Calculated properties

- CN* on Ni/Si-terminated NiSi(111): rev-vdW-DF2 (remark: this method missed its lab check) ΔE$_f$ (vs. CH$_4$(g), NH$_3$(g), H$_2$(g)) 2.26 eV